monoclinic ZrTiSe3Te [Cm, no. 8], -3% (100) biaxial strain
functional: DFT-LDA
density of states within about 0.2 eV of the Fermi level: 0.275 states/eV per atom

cubic BaSrAgBi [F-43m, no. 216]
functional: HSE06 hybrid DFT
volume: 35.3 Å³ per atom

orthorhombic Ag2SiTe3 [Imm2, no. 44], uniaxial [100] strain of +1.5%, laterally clamped
functional: HSE06 hybrid DFT
calculated band gap: 0.00 eV

tetragonal MgSiBi2 [P4/mmm, no. 123]
functional: PET-OMat-S (machine-learned potential)
volume: 25.8 Å³ per atom

rhombohedral TiSe2 [R-3m, no. 166], +0.8% (0001) biaxial strain
functional: DFT-LDA
remark: doubtful: the average over energy may be far from the value at the Fermi level itself, and can even change the other way
density of states within about 0.2 eV of the Fermi level: 0.307 states/eV per atom

orthorhombic Mg3P2O8 [Cmce, no. 64], +1% (001) biaxial strain
functional: r2SCAN meta-GGA
remark: doubtful
hole mass (harmonic mean over directions): 2.873 m_e

monoclinic Hg2Zn6SeSTe6 [Cm, no. 8]
functional: HSE06 hybrid DFT
remark: doubtful: two programs disagree under PBEsol
calculated band gap: 1.02 eV

trigonal Ge2Ga2S5 [P-3m1, no. 164]
functional: r2SCAN+rVV10
calculated band gap: 0.00 eV

La2TaNbO8 [P2], +1.5% shear strain between [100] and [010]
functional: r2SCAN meta-GGA
hole mass (harmonic mean over directions): 1.940 m_e
energy relative to the unstrained cell: 0.573 meV/atom
shear stress: 0.882 GPa

rhombohedral NaDyO2 [R-3m, no. 166]
functional: r2SCAN meta-GGA
net moment: 1.25 μB per atom

trigonal W2Ru7Co [P3m1, no. 156], under +6.75% shear between [1-100] and [0001]
functional: HSE06 hybrid DFT
remark: doubtful: the cells may be in different spin or electronic states, so their differences needn't come from the stated change
density of states within about 0.2 eV of the Fermi level: 0.662 states/eV per atom
spin polarisation near the Fermi level: -5.22 %
largest spin moment on one atom: 2.086 μB

tetragonal YFeC2 [P4/nmm, no. 129]
functional: r2SCAN meta-GGA
remark: doubtful
elastic constant C44: 66.84 GPa
orbital moment of the most magnetic element: 0.047 μB
Poisson's ratio (Hill average): 0.237
longitudinal speed of sound in a polycrystal: 6.582 km/s
transverse speed of sound in a polycrystal: 3.864 km/s
elastic Debye temperature: 559.9 K

tetragonal WFeIr2 [P4/mmm, no. 123]
functional: DFT (PBEsol)
elastic Debye temperature: 472.1 K

body-centered cubic Nb
functional: DFT (PBEsol)
reflectance at 589 nm: 55.63 %
extinction coefficient at 589 nm: 3.310
refractive index at 193 nm: 0.733
extinction coefficient at 193 nm: 2.730
experiment: refractive index = 2.89 (at 506 nm)

rhombohedral LaBiO2 [R-3m, no. 166]
functional: HSE06 hybrid DFT
calculated band gap: 0.00 eV

TiZr3S4Se4 [P3m1]
functional: HSE06+D3(BJ)
volume: 21.9 Å³ per atom

C2ZnN2 [I-42d]
functional: r2SCAN+D3(BJ)
mean electron mass: 3.45 electron masses

rhombohedral Sc3Hf2N4 [R-3m, no. 166], +1% [0001] uniaxial strain
functional: HSE06 hybrid DFT
volume: 13.0 Å³ per atom

orthorhombic WCrPt2 [Cmmm, no. 65]
functional: DFT (PBEsol)
remark: not the ground state
Poisson's ratio (Hill average): 0.263
longitudinal speed of sound in a polycrystal: 5.156 km/s
transverse speed of sound in a polycrystal: 2.922 km/s
elastic Debye temperature: 398.4 K

Ba2Ga3Al4Ge [P-4m2]
functional: PET-MAD-S 1.6 (machine-learned potential)
volume: 22.7 Å³ per atom

orthorhombic Mg2AuInS4 [Fmm2, no. 42]
functional: PBE0
calculated band gap: 2.87 eV

1T-VSe2, pressurized to 0.5 GPa
functional: rVV10
net moment: 0.26 μB per atom

triclinic Hf4Pt4Zn3Cd [P-1, no. 2], +1.2% (010) biaxial strain
functional: MACE-MPA-0 (machine-learned potential)
volume: 17.9 Å³ per atom

orthorhombic SnO [Pmn21, no. 31]
functional: r2SCAN+D3(BJ)
remark: doubtful: the differences between the cells may be largely numerical noise or rounding
mean electron mass: 0.35 electron masses